Calculated properties

When γ-InSe (R3m) with N on 6.25% of the Se sites (1.1×10²¹ cm⁻³) (bulk layered crystal, periodic array of neutral dopants, site beside 3 In (in its layer's upper half, along z), at the undoped r2SCAN+rVV10 lattice, site symmetry 3m) is calculated with r2SCAN+rVV10 (remark: not checked against measurements; another form is close in energy, and other methods may prefer it), the basal-plane strain upon cell relaxation is -0.762 %, the linear lattice strain per unit dopant concentration is -7.27 Å³ and the theoretical band gap change due to dopant-induced lattice strain alone is 0.073 eV.
We ran DD-r2SCAN on Cu at the Ti position in anatase (titanium dioxide) (total magnetic moment 2 μB for q = -1 and 1 μB for q = -2) (remark: the carrier changes its orbital on the way; the host also self-traps holes; such barriers missed their lab check, and real ones can be far lower) and found that its non-radiative hole-capture barrier by Marcus theory, starting from charge state -2 is 0.22 eV.
We ran RPBE//rev-vdW-DF2 on the reaction Ni(CH₂CHCH₂)₂* → Ni(CH₂CHCH₂)* + CH₂CHCH₂* on Si-terminated NiSi₂(111) precovered with 5.2 CH₂CHCH₂ per nm² (supercell area of 1.15 nm²) (remark: the layer has a lower arrangement that the search missed; the layer rearranges into a higher form than its reference, and a lower one may exist; the search may have missed a lower arrangement of the layer; any barrier to entering the layer is left out) and found that its transition-state energy referenced to the vapour-phase reactant is 2.26 eV.
We ran r2SCAN+rVV10 on the band of the wag of CH2 bonded to C and Ir (mixed with the rock of CH3 bonded to C; one mode per cell) at the reacting site before the step Et* + H* → C2H6 (earlier: C2H6 dissociates at a bond to H) on bare Ir(111) (1.0 nm² cell) and found that its contrib. of named motion to band is 63 %.
When Br trapped at a vacancy in Al (Fm-3m) is calculated with r2SCAN+rVV10 on rescaled r2SCAN geometries (remark: not checked against measurements; the small cell strains the interstitial, raising its energy), the log₁₀(N_vac/N_host) for a trapped Br fraction of 0.5 at T = 100 °C is -48.4, the log₁₀(N_vac/N_host) for a trapped Br fraction of 0.5 at T = 400 °C is -27.2 and the log₁₀(N_vac/N_host) for a trapped Br fraction of 0.5 at T = 800 °C is -17.3.
We ran ωB97M-V//ωB97X-D3(BJ) on the gas-phase abstraction Al(CH3CH(CH3)O)(CH3)2 + F → Al(CH3CH(CH3)O)(CH2)(CH3) + HF and found that its transmission coefficient κ (Eckart tunneling, highest TS, 100 °C) is 1, its transmission coefficient κ (Eckart tunneling, highest TS, 200 °C) is 1, its transmission coefficient κ (Eckart tunneling, highest TS, 300 °C) is 1 and its transmission coefficient κ (Eckart tunneling, highest TS, 400 °C) is 1.
When Mg on Al's site next to Y on Al's site in wurtzite AlN (P63mc) (charge -1, atom: Mg with 4 N at 2.00 to 2.06 Å, part of the defect) is calculated with DFT (r2SCAN), the ground-state Bader charge of Mg is 1.60 e.
We ran r2SCAN+rVV10 on an MFM capacitor at 0 V (ferroelectric: Pca21 Hf₀.₅Zr₀.₅O₂ (001), both electrodes: Si-terminated CoSi₂ (001)) (8 cation planes thick, ordered alloy, fluorite-type CoSi2 strained to fit the film, abrupt single-domain model, polarization counted from cubic fluorite, with 1/2 F added for each outermost cation at its top interface, polarized toward the top interface, at the interface that the polarization points toward) (remark: not checked against measurements; the electrode is strained by up to 5.1%) and found that its maximum protrusion of film oxygen beyond the film's outermost cations is 1.13 Å.
We ran LAK on r2SCAN geometries on an O atom (neighbours In at 2.18 Å (which has 5 O), In at 2.23 Å (4 O), In at 2.23 Å (5 O), In at 2.25 Å (6 O); 2.77 Å from the defect) at an O vacancy holding one H (charge 0; as H on metal; the missing O was bonded to 2 In and 1 Zn; nearest metals In at 1.9 Å, In at 2.1 Å, Zn at 2.1 Å, Ga at 3.3 Å and Zn at 3.4 Å) in amorphous InGaZnO4 (cooled at 3 K/ps) (remark: a learned potential made the glass; it may ionize in a larger cell; this form is never the stable one in HSE06) and found that its Ns↑ − Ns↓ in the atom's PAW sphere is 0.015 electrons and its p component of the local spin magnetization in the PAW sphere is 0.072 electrons.
When extra O atom at an interstitial site near the amorphous HfO₂/amorphous InGaZnO₄ interface (inside the amorphous HfO₂ film, 3.9 Å off interface 1, +2 state bonded to 3 hafnium and 1 oxygen, -2 state bonded to 3 hafnium) is calculated with DFT (r2SCAN) (remark: one site in one model; one charge is only metastable; not converged with the cell's size; the same calculation in HSE06 missed its lab check), the Et − Ev (0/-1), a-InGaZnO₄ is 1.73 eV.
We ran B2GP-PLYP-D3(BJ)//ωB97X-D3(BJ) on the gas-phase dissociative ionization e⁻ + Sn(dmae)2 → Sn(dmae) + dmae⁺ (rearranged) + 2 e⁻ (dmae: 2-dimethylaminoethoxo) (remark: not checked against measurements) and found that its thermodynamic threshold (T = 0 K) is 8.74 eV.
We ran DFT (r2SCAN) on polar orthorhombic HfO₂ (No. 29) with 3.12% of the anions replaced by N and 1.56% of the O sites vacant to balance charge ((001) film, biaxial strain of -2%, Hf₃₂O₆₁N₂ cell, uniform switching in which the structure passes through the tetragonal phase) (remark: not checked against measurements) and found that its end-point energy difference of the switching path (final minus initial) at fixed dopant arrangement is 16.4 meV per formula unit and its half of the polarisation reversal 2P_s along the c-axis is 54.6 μC/cm2.
When Ta at the Hf position complexed with an interstitial H atom in ordered Hf₀.₅Zr₀.₅O₂ (Pc, no. 7) (M_tot = 1 μ_B at q = +1, M_tot = 0 μ_B at q = 0, metastable state at q = +1) is calculated with HISS + one-dimensional multiphonon theory with HSE06 coupling (remark: one charge is never the lowest (negative U); a lower electronic state was found; one vibration describes it poorly; other routes probably dominate; such values missed their lab check badly, and real capture can be far faster), the direct multiphonon-emission cross section for conduction-band electron capture at 300 K, q = +1 is 1.1e-16 cm².
When the reaction Pt(CH3)3(Cp)* → Pt(CH3)3* + (Cp)* on Pt(111) is calculated with harmonic transition-state theory on rev-vdW-DF2 (remark: this method missed its lab check on barriers; only an estimate, as no saddle converged), the log10 of the forward rate constant in s⁻¹ at 200 °C is 7.5, the log10 of the forward rate constant in s⁻¹ at 300 °C is 8.5, the log10 of the forward rate constant in s⁻¹ at 400 °C is 9.1, the lg(k_rev/s⁻¹) at 300 °C, site-normalised, unit coverages is -12.1 and the log10 of the probability of reaction per surface impingement from the gas at 300 °C is 0.0.
When the reaction Ta-O-H* + GaMe3 → Ta-O-GaMe2* + CH4 (next cycle's ligand exchange; following O-H* + TaCl5 → O-TaCl4* + HCl and then O-TaCl4* + H2O → O-TaCl3(OH)* + HCl and then O-TaCl3(OH)* + H2O → O-TaCl2(OH)2* + HCl and then O-TaCl2(OH)2* + H2O → O-TaCl(OH)3* + HCl and then O-TaCl(OH)3* + H2O → O-Ta(OH)4* + HCl; the grafted Ta is bonded to one O and one OH of the surface) on SiO₂(101) (α-cristobalite, 4.9 single silanols/nm²) (cell area 1.63 nm²) is calculated with RPBE//r2SCAN+rVV10 (remark: not checked against measurements), the E_ads before reaction (negative = bound) is -0.01 eV and the ΔE from infinitely separated reactants to infinitely separated products for the best of the sites tested is -1.29 eV.
When gaseous IrF(CO)3 (name: tricarbonylfluoroiridium) is calculated with G0W0@ωB97X-D3(BJ)//ωB97X-D3(BJ) (remark: not checked against measurements), the ionisation energy of occupied level 13, counted from the highest, degenerate levels grouped is 19.6 eV, the ionisation energy of occupied level 14, counted from the highest, degenerate levels grouped is 20.2 eV, the ionisation energy of occupied level 15, counted from the highest, degenerate levels grouped is 20.7 eV, the ionisation energy of occupied level 16, counted from the highest, degenerate levels grouped is 33.6 eV, the ionisation energy of occupied level 17, counted from the highest, degenerate levels grouped is 35.1 eV and the ionisation energy of occupied level 18, counted from the highest, degenerate levels grouped is 36.4 eV.
We ran DFT (r2SCAN) on Nb-vacancy-assisted migration of Nb-site Cr in Nb (niobium) (path: the lowest for long-range travel) (remark: an unconfirmed saddle) and found that its migration energy is 0.84 eV.
When an O atom (bonded to 3 In and 1 Ga; 3.14 Å from the defect) at interstitial H (charge -1; as a hydroxyl; nearest metals In at 2.5 Å, Ga at 2.6 Å, In at 2.6 Å, In at 2.7 Å and In at 3.3 Å) in a-InGaO (In:Ga = 2:1) is calculated with LAK on r2SCAN geometries (remark: such values missed their lab check; a learned potential made the glass; metals trap two of the electrons, and in HSE06 such forms are almost never as stable as charge +1), the C_Q (e²qQ/h) of ¹⁷O is -1.37 MHz.
We ran optB88-vdW//rev-vdW-DF2 on the reaction MoO(acac)2(OH)* → MoO2(acac)2* + H* on Mo(111) (acac: acetylacetonate) (remark: the same calculation in rev-vdW-DF2 missed its lab check; close to its periodic image, so may depend on the cell's size; the barrier may be far too high, as the path may not begin at the reactant's lowest pose) and found that its Ea from the adsorbed reactant is 1.72 eV.
When the recoil ejection of O from the surface of pristine monoclinic HfO₂(1̄11) (θ = 50° from the outward normal, φ random over open azimuths, highest atom O with 2 O-Hf surface bonds, ER = 16.11 eV, 1.31 nm² cell, T = 0 K, one trajectory) is calculated with r2SCAN molecular dynamics, the outward normal displacement of O at t = 5.99 fs is 0.51 Å, the outward normal displacement of O at t = 13.85 fs is 1.04 Å, the outward normal displacement of O at t = 22.92 fs is 1.54 Å, the outward normal displacement of O at t = 33.45 fs is 2.04 Å, the outward normal displacement of O at t = 45.4 fs is 2.53 Å and the outward normal displacement of O at t = 59.94 fs is 3.03 Å.
We ran PBEsol on r2SCAN geometries on vacancy-mediated migration of Ge in NbN (niobium nitride) (P6̄m2, no. 187) (N-site substitutional–vacancy pair, vacancy also on the N site) (remark: the same calculation in r2SCAN missed its lab check; a structure wasn't relaxed in its final electronic state) and found that its extrinsic diffusion activation energy (fixed vacancy concentration) is 3.21 eV.
We ran HSE06-D3(BJ)//r2SCAN+rVV10 on the etch step (*N)SiF3 + HF(g) → *NH + SiF4(g) (HF breaking the last Si-N back bond; once the site has reacted with 2 HF; the site also has a dative bond) on (0001) surface of β-Si₃N₄ with 6.0 NH₂ nm⁻² and 6.0 NH nm⁻² (1.50 nm² supercell) (remark: not checked against measurements; other bonds change too; the reference surface relaxed to a lower form) and found that its reactant adsorption energy before reaction (negative means binding) is -0.69 eV and its net reaction energy including product desorption, relative to the separated reactants is -0.49 eV.
When the etch step (*Ge)3GeBr + HCl(g) → (*Ge)2GeBrCl + *GeH (HCl breaking the Ge-Ge back bond) on Ge(111) covered by 1 ML Br (one per top Ge atom) (1.25 nm² supercell) is calculated with HSE06-D3(BJ)//r2SCAN+rVV10 with a ωB97M-V cluster correction (remark: r2SCAN+rVV10 missed its lab check on barriers), the intrinsic barrier from the adsorbed state is 3.60 eV, the transition-state energy relative to the separated reactants is 3.42 eV, the reverse reaction barrier is 1.69 eV and the overall barrier height, max(Ej − Ei) for state j after state i is 3.60 eV.
When Te on As's site next to a vacancy of Ga in zinc-blende GaAs (F-43m) (charge -1, spin 1/2, about Cs symmetry, nucleus: Ga with 4 As at 2.45 to 2.47 Å, 2.45 Å from the atom with the most spin) is calculated with r2SCAN on HSE06 geometries (remark: sensitive to the k-mesh; the isotropic part lacks core polarization; in a test radical the isotropic part was over 25% off the all-electron value), the ⁶⁹Ga isotropic hyperfine coupling is -35.1 MHz and the ⁶⁹Ga anisotropic hyperfine parameter b (A∥ = a + 2b) is 2.26 MHz.
We ran r2SCAN+rVV10 on the etch step *YF + *O + HF(g) + HF(g) → *YF-F + *O-H + HF(g) (HF splitting its H-F bond over YF and O, with a second HF as the proton's relay) on fluorinated bixbyite Y2O3(111), with 3.1 bridging F per nm² (at a site with one Y that starts bonded to O at 2.21, O at 2.27, O at 2.30, O at 2.32, O at 2.34 and F at 2.40 Å, 1.94 nm² cell) and found that its shift in the out-of-plane dipole per cell relative to the pre-step surface (positive toward vacuum, after reaction and loss of any volatile product) is -0.26 e Å.
When wurtzite GaN alloyed with Lu at 33.3% of the cation sites ((0001) thin film, -2% epitaxial strain, one Ga₃₂Lu₁₆N₄₈ SQS supercell, lowest unconstrained path found for ferroelectric switching of 48 f.u.) is calculated with HSE06 on r2SCAN+rVV10 geometries, the theoretical band gap (at the transition state) is 3.1 eV.
When the reaction Sc(MeCp)3* → Sc(cyclo[C(CH2)CHCHCHCH])(MeCp)2* + H* on Al/Sc-terminated Al3Sc(111) precovered with 6.9 H per nm² (supercell area of 2.03 nm²) is calculated with harmonic transition-state theory on RPBE//rev-vdW-DF2 (remark: the surface itself rearranges; the barrier may be too high, as the path starts above the reactants' lowest state; the search may have missed a lower arrangement of the layer; may be too fast, as any rise to the separated fragments isn't counted; the reactant is unbound in this method, so this means little), the log10 of the forward rate constant in s⁻¹ at 200 °C is -1.9, the log10 of the forward rate constant in s⁻¹ at 300 °C is 0.7 and the log10 of the forward rate constant in s⁻¹ at 400 °C is 2.5.
When the band of the wag of NH2 bonded to Si (3 modes per cell) at the reacting site before the step N-H* + SiMe3(NMe2) → N-SiMe3* + HNMe2 on Si(100)-(2×1) surface made up of H–Si–Si–NH₂ dimers with all NH₂ groups on one side of the row (1.2 nm² surface cell) is calculated with DFT-PBEsol (remark: not checked against measurements; rough, from few k-points), the IR band intensity per simulation cell (sum over both field directions parallel to the surface) is 690 km/mol.
We ran HISS on oxygen vacancy near the interface of silicon (110) with SiO₂ (a-SiO₂ side, 4.3 Å from interface 1, site with 2 Si nearest neighbors) (remark: one site in one model; one charge is only metastable; the same calculation in HSE06 missed its lab check) and found that its thermodynamic transition level ε(+2/+1) relative to the Si valence band maximum is -0.08 eV, its thermodynamic transition level ε(+2/0) relative to the Si valence band maximum is -1.13 eV and its thermodynamic transition level ε(+1/0) relative to the Si valence band maximum is -2.18 eV.
We ran RPBE on rescaled r2SCAN geometries on vacancy-trapped nitrogen in Au (gold) (Fm3̄m, no. 225) (N neighboring 3 Au, incl. vacancy formation, μ_N from N₂(g)) (remark: not checked against measurements) and found that its solution energy without ZPE correction is 4.25 eV and its energy of solution corrected for zero-point vibrations using r2SCAN frequencies is 4.25 eV.
We ran DFT (r2SCAN) on a Ga atom (bonded to 4 O; 2.98 Å from the defect) at interstitial H (charge -1; as H on metal; nearest metals In at 1.8 Å, In at 2.0 Å, Ga at 2.7 Å, Ga at 2.9 Å and Ga at 3.0 Å) in a-InGaO (In:Ga = 1:2) (remark: not checked against measurements; a learned potential made the glass; usually not the lowest form at this charge; without the cell's charged background, about 0.2 eV higher per unit of positive charge; with the core hole its sign may differ) and found that its initial-state gallium 1s core-electron binding energy minus its mean value in the film without defects is -0.11 eV and its initial-state gallium 1s core-electron binding energy minus that of the same atom without the defect is 0.10 eV.
We ran DFT (r2SCAN) on a Zn atom (bonded to 4 O; 3.00 Å from the defect) at interstitial H (charge -1; as H on metal; nearest metals Zn at 1.6 Å, Zn at 2.0 Å, Zn at 2.7 Å, Zn at 2.9 Å and Zn at 3.0 Å) in amorphous Ga-Zn oxide (Ga:Zn = 1:2) (remark: such values missed their lab check; a learned potential made the glass; usually not the lowest form at this charge; includes a lasting rearrangement of the glass) and found that its ⁶⁷Zn NQCC (C_Q) is 38.7 MHz and its electric field gradient asymmetry parameter is 0.21.